Compound & Space group & System & Theory & Remark & Result \\
\hline
AlLuPd & P-62m & relaxed using the r2SCAN functional & PBEsol + Boltzmann transport with a constant mean free path & the same calculation in r2SCAN missed its lab check; so anisotropic that a polycrystal's value can lie far from the mean & apparent carrier concentration from the magnitude of the mean Hall coefficient at 295 K 6.70 ×10²² cm⁻³; ratio of Hall mobility to mean free path (in nm) at 295 K 0.726 cm²/(V s) \\
LaAlO$_3$ (hexagonal, 4H polytype) & - & unstressed P-62c structure & HSE06 on r²SCAN+rVV10 geometries & not checked against measurements; the 4H hexagonal cell's phonons weren't tested & theoretical energy gap 5.50 eV \\
gas-phase reaction MoHCl3(PMe3)2 → MoCl2(PMe3)2 + HCl & - & - & transition-state theory on ωB97M(2)//PBE0-D3(BJ) & not checked against measurements; the products need a change of spin & decadic logarithm of k∞ in s⁻¹ at a temperature of 200 °C -6.0; decadic logarithm of k∞ in s⁻¹ at a temperature of 300 °C -2.5; decadic logarithm of k∞ in s⁻¹ at a temperature of 400 °C -0.1 \\
amorphous In-Ga-Zn oxide (In:Ga:Zn = 5:1:3) & - & O atom (bonded to 1 In, 2 Ga and 1 Zn; 2.64 Å from the defect) at an O vacancy (charge 0; the missing O was bonded to 3 In and 1 Zn; nearest metals Zn at 1.6 Å, In at 2.0 Å, In at 2.2 Å, In at 2.4 Å and In at 3.6 Å) & LAK on r²SCAN geometries & such values missed their lab check; a learned potential made the glass; it may ionize in a larger cell & ¹⁷O NMR quadrupolar coupling parameter C_Q 2.81 MHz \\
the gas-phase reaction MoCpH(CO)3 + H2 → MoH2(CO)3 + CpH & - & - & transition-state theory on r²SCAN-D4//PBE0-D3(BJ) & not checked against measurements; the saddle lies below the separated products; oxidative addition wasn't searched & log10(k′/s⁻¹), with k′ the pseudo-first-order rate constant at 100 Pa co-reactant and 200 °C -24.5; log10(k′/s⁻¹), with k′ the pseudo-first-order rate constant at 100 Pa co-reactant and 300 °C -18.6; log10(k′/s⁻¹), with k′ the pseudo-first-order rate constant at 100 Pa co-reactant and 400 °C -14.4 \\
InGaZnO$_4$ quenched into the amorphous state at 270 K ps⁻¹ & - & O atom (bonded to 1 In, 1 Ga and 1 Zn; 3.10 Å from the defect) at interstitial H (charge +1; as a hydroxyl; nearest metals Zn at 2.5 Å, Zn at 2.5 Å, In at 2.7 Å, Ga at 3.0 Å and Ga at 3.0 Å) & LAK on r²SCAN geometries & such values missed their lab check; a learned potential made the glass & ¹⁷O NMR quadrupolar coupling parameter C_Q 5.64 MHz \\
SiO$_2$/Si$_{0.5}$Ge$_{0.5}$(001) strained to Si & - & Si dangling bond (backed by two Si and one Ge, a model of the Pb1 centre) near the interface, 1.0 Å into the Si0.5Ge0.5 from interface 1, total charge 0, reaction: Si• + H2 → Si-H + H & HISS + transition-state theory with a kT/h prefactor & one path at one site in one model; the same calculation in HSE06 missed its lab check & log10 of the zero-point-energy-corrected forward reaction frequency in Hz (s⁻¹) at 125 °C -0.6; log10 of the zero-point-energy-corrected forward reaction frequency in Hz (s⁻¹) at 400 °C 5.1; zero-point-corrected log10 of the reverse reaction rate in s⁻¹ at 125 °C 10.7; zero-point-corrected log10 of the reverse reaction rate in s⁻¹ at 400 °C 11.8 \\
Hf$_{0.5}$Zr$_{0.5}$O$_2$ in the antipolar Pbca structure with a cation-site Si doping level of 6.25% & - & film constrained in plane to the (111) net of the polar phase, biaxially strained by +3%, own lowest-energy orientation, alloy modeled by one Hf$_{15}$Zr$_{15}$Si$_2$O$_{64}$ SQS & r2SCAN & not checked against measurements & pseudocubic short-axis length 5.102 Å; intermediate pseudo-cubic cell parameter 5.132 Å; length of the longest pseudocubic cell edge 5.292 Å \\